Task: estimate the r2SCAN ΔSCF on r2SCAN+rVV10 geometries result for a surface Mo atom (bonded to H and 10 Mo, and to Cl of the adsorbate; level with the adsorbate-free surface's top heavy atom) beside reacted HfCp2Cl2 (split into C10H9ClHf (on Mo), H (on Mo) and Cl (on Mo)) on adsorbate-free Mo(110) (coverage 0.89 per nm²) (remark: its lab check passed, but had no case like this; other products may be lower).
Answer: core-level Mo 3d5/2 binding energy (from the Fermi level, calibrated to one measured line) 227.73 eV, core-level Mo 3d5/2 binding-energy shift (relative to the substrate's own line) -0.17 eV, initial-state part of the Mo 3d5/2 shift (relative to the substrate's own line) 0.00 eV and final-state (screening) part of the Mo 3d5/2 shift (relative to the substrate's own line) -0.17 eV